BaRh2Ge2 (I4/mmm), (101) surface, 7.9 Å film | HISS | computed energy gap: 0.0 eV
Hf6C3N2O (C2/m), (100) surface, 20.5 Å film | HSE06 | computed energy gap: 0.0 eV
BaCuSn3 (I4mm), (100) surface, 9.8 Å film | HSE12 | computed energy gap: 0.0 eV
CuGaTeS (Cc, #9) | HSE06 | computed energy gap: 1.6 eV
Co3CuAl4 (P2/m, #10), (110)-oriented surface, 9.2 Å slab | HSE06 | computed energy gap: 0.0 eV
SrMn2F6 (P-31m, #162) | r²SCAN | computed energy gap: 2.7 eV
Na2LiRhH6 (Fm-3m) | HSE06 | computed energy gap: 4.3 eV
Sc5RhIn4 (P4/mmm) | MGGAC | computed energy gap: 0.0 eV